Simulation summary

HSE06 at r²SCAN's lattice predicts that K_i–C_O in α-quartz silicon dioxide (charge +1, C1 symmetry, local vibrational mode: the only one, an asymmetric Si-C-Si stretch, in a phonon gap) (remark: its lab check passed, but had no case like this) has a harmonic wavenumber of 1038 cm-1. RPBE//rev-vdW-DF2 gives Ru(EtCp)2 adsorbed on Ru(0001) precovered with 5.0 H per nm² (1.59 nm² cell) (remark: the same calculation in rev-vdW-DF2 missed its lab check on clean surfaces; the search may have missed a lower arrangement of the layer) an adsorption energy (negative values indicate binding) of 0.60 eV and a change in E_ads with respect to the pristine surface (positive = less strongly bound) of 0.03 eV.